With r²SCAN ΔSCF on r²SCAN+rVV10 geometries, we obtain for a surface Zr atom (bonded to 6 O; 1.7 Å below the surface's top heavy atom; one of 3 alike) of hydroxylated monoclinic ZrO2(-111), with 4.5 bridging OH per nm² (remark: its lab check passed, but had no case like this; less sure for a transition metal in a compound) a ΔEB(Zr 3d5/2) relative to the substrate line of -0.22 eV, an initial-state part of BE(Zr 3d5/2) − BE(substrate Zr 3d5/2) of -0.36 eV and a final-state component of the Zr 3d5/2 CLS (referenced to the substrate line) of 0.14 eV.